Computed values

We ran HSE06+D3(BJ) on Ta substituting for Hf in Zr2HfS6 (No. 148) (1 in 4) (remark: doubtful: it includes the strain energy of another functional's geometry) and found that its energy of substitution is 2.5 eV. When Bi substituting for Sb (site 1 of 3) in In5GaP3Sb3 (P3m1) (1 in 9) is calculated with SevenNet-l3i5+D3(BJ) (machine-learned potential), the energy of substitution is 0.5 eV. When Ti substituting for vanadium (8-fold site) in V5BGe3 (No. 193) (1 in 20) is calculated with DFT (PBEsol), the energy of substitution is -0.4 eV. When Br substituting for Se (next to 2 Bi and 1 Sb) in BiSbSe2Te (No. 2) (1 in 12) is calculated with DFT-LDA (remark: doubtful: it includes the strain energy of another functional's geometry), the energy of substitution is -0.4 eV.